{"compound": "monoclinic NaOH", "space_group": "P21/m", "system": "(110) surface, 9.4 Å film", "method": "DFT (LDA)", "remark": "doubtful: it includes the strain energy of another functional's geometry", "surface energy [J/m2]": 0.3}
{"compound": "orthorhombic CuSc", "space_group": "Cmcm, No. 63", "system": "(010)-oriented surface, film thickness 14.8 Å", "method": "PET-OMAD-S (machine-learned potential)", "surface energy [J/m2]": 1.1}
{"compound": "tetragonal GeO2", "system": "(100)-oriented surface, film thickness 13.3 Å", "method": "PET-MAD-S 1.6+D3(BJ) (machine-learned potential)", "surface energy [J/m2]": 1.4}
{"compound": "chalcopyrite CuInSe2", "space_group": "I-42d", "system": "(110) surface, 6.2 Å film", "method": "PET-OMat-S (machine-learned potential)", "surface energy [J/m2]": 0.3}